DFT results

| Compound | Method | Minimum atom–atom distance between film and substrate [Å] | Interface dipole potential step ΔV [eV] |
|---|---|---|---|
| Ga2AsP (100) [zincblende (110)] covered by Co2MnSi (110) | r2SCAN+rVV10 | 2.19 | 0.49 |